First-principles data

* GeRb₃Te₃ (010) [C2/c, No. 15]: the study of adsorption in HSE06+D4 (starting from r2SCAN+rVV10's structures) ΔE_ads(CO) at the HSE06-D4 level -0.27 eV